First-principles data

| formula | space group | system | theory | mean voltage with Li down to 0.05 V [V] | capacity for Li down to 0.05 V [mAh/g] | change of volume with Li down to 0.05 V [%] |
|---|---|---|---|---|---|---|
| TaSe3 | P2_1/m | metal: Li, role: anode | r²SCAN+D4 | 1.63 | 385 | 101 |